Simulation summary

DFT-r2SCAN gives W2Rh9Ga (space group P4/mmm) a N(E) within ~0.4 eV of EF of 0.639 states/eV per atom.
DFT-PBEsol predicts that Ga substituting for Si (next to 1 Ge, 4 Mo, 4 Si and 1 W) in W2MoGe3Si3 (space group Fmm2) (1 in 12) (remark: doubtful: it relaxed to a cell whose proportions differ from the given one's by over 8%) has a N(E) within ~0.4 eV of EF of 0.227 states/eV per atom.
DFT-PBEsol predicts that a Si-for-Ga substitution in GaMg2O6Pt (space group R3, rhombohedral) (1 in 4) has a N(E) within ~0.4 eV of EF of 0.381 states/eV per atom.
DFT-HSE06 predicts that neutral antisite Ta on the Hf sublattice in C4HfTa3 (space group Cmmm, orthorhombic) (32-atom cell) has a N(E) within ~0.4 eV of EF of 0.255 states/eV per atom.
BEEF-vdW predicts that C54 Si2Ti has a N(E) within ~0.4 eV of EF of 0.377 states/eV per atom.
DFT-PBEsol gives a Zr-for-Hf substitution in CuHfPd2 (space group Pmmn, orthorhombic) (1 in 8) a N(E) within ~0.4 eV of EF of 0.410 states/eV per atom.
DFT-PBEsol predicts that Co6Ga4LiZn (space group I4/mmm, tetragonal) has a N(E) within ~0.4 eV of EF of 0.896 states/eV per atom, a G_VRH of 92.83 GPa, an E_Hill of 236.7 GPa, a highest Gamma-point phonon wavenumber of the calculated cell of 494.4 cm^-1, a ΔH_mix relative to Co3ZnGa2 (P4/mmm) and Co3LiGa2 (P4/mmm) of -22.59 meV/atom and a Poisson's ratio (Hill) of 0.275.
r2SCAN+rVV10 predicts that a neutral Ni vacancy defect in Ni2P2Sc (space group P-3m1, trigonal) (30-atom cell) has a N(E) within ~0.4 eV of EF of 0.694 states/eV per atom.
DFT (LDA) predicts that ordered CaRhFeAs0.5P1.5 (space group C2, monoclinic) has a N(E) within ~0.4 eV of EF of 0.598 states/eV per atom.
DFT (LDA) predicts that PtSnTe (space group Pca21, orthorhombic) has a N(E) within ~0.4 eV of EF of 0.164 states/eV per atom.
DFT-HSE06 gives Ag5Al3 (space group P-4m2) a N(E) within ~0.4 eV of EF of 0.214 states/eV per atom.
DFT-PBEsol predicts that Ag substituting for In (site 1 of 2) in Au4In3Sb (space group I4/mmm) (1 in 12) (remark: doubtful) has a N(E) within ~0.4 eV of EF of 0.337 states/eV per atom.
TASK gives a neutral In interstitial in Mg7In (space group C2/m) (32-atom cell) a N(E) within ~0.4 eV of EF of 0.330 states/eV per atom.
optB88-vdW predicts that a neutral Ir vacancy in V6IrAl (space group Pm-3) (32-atom cell) has a N(E) within ~0.4 eV of EF of 1.121 states/eV per atom.
DFT-r2SCAN predicts that Si substituting for In in Ti4AuInN2 (space group P-6m2) (1 in 4) has a N(E) within ~0.4 eV of EF of 0.473 states/eV per atom.
DFT-PBEsol predicts that Si substituting for Ge (site 2 of 7) in Sn5Ge7 (space group Cm) (7.14% Si) has a N(E) within ~0.4 eV of EF of 0.110 states/eV per atom.
DFT-PBEsol predicts that Sb substituting for Co in fluorite-type CoSi2 (space group Fm-3m) (1 in 8) has a N(E) within ~0.4 eV of EF of 0.240 states/eV per atom.
r2SCAN+SOC predicts that neutral antisite Ir on the Mg sublattice in AgCuIrMg3Y3 (space group P3, trigonal) (27-atom cell) has a N(E) within ~0.4 eV of EF of 0.667 states/eV per atom.
DFT-PBEsol gives a Zn-for-In substitution (site 2 of 2) in BaIn2Ir (space group R3m, rhombohedral) (1 in 16) a N(E) within ~0.4 eV of EF of 0.562 states/eV per atom.
r2SCAN+rVV10 gives neutral antisite C on the S sublattice in C2SV4Zn (space group P-6m2, hexagonal) (32-atom cell) a N(E) within ~0.4 eV of EF of 0.514 states/eV per atom.
TM gives ordered In2Si0.5Ge0.5STe2 (space group Amm2, orthorhombic) a N(E) within ~0.4 eV of EF of 0.396 states/eV per atom.
DFT-PBEsol gives D0c AlPt3 a N(E) within ~0.4 eV of EF of 0.509 states/eV per atom.
v2-sregTM gives NbPd8Ti2 (space group C2/m, monoclinic) a N(E) within ~0.4 eV of EF of 0.584 states/eV per atom.
rVV10 predicts that a Po-for-Te substitution in Se4TeV (space group C2/m, monoclinic) (1 in 6) has a N(E) within ~0.4 eV of EF of 0.509 states/eV per atom, a spin polarisation of the electronic states near the Fermi level of 68.28 %, a net magnetic moment of the simulation cell (spin only) of 6.403 μB and a largest local spin magnetic moment μ_spin of 1.343 μB.